DFT-r2SCAN run on B2CrV (No. 2) finished: theoretical density = 6.019 g/cm^3, average nearest-neighbor distance = 1.972 Å, unit-cell parameter a = 4.216 Å, b lattice parameter = 5.948 Å, c = 6.567 Å
B1WC run on Na2PbI4 (Cmmm) finished: calculated bandgap = 3.7 eV
DFT-HSE06 run on KNaMnH6 (F-43m) finished: calculated bandgap = 4.1 eV
DFT-r2SCAN run on ordered Hf0.5Ti0.5MoO5 (No. 2), +2.4% uniaxial strain along [001], other dimensions held finished: strain energy per atom = 6.809 meV/atom, σ (uniaxial, tension positive) = 5.857 GPa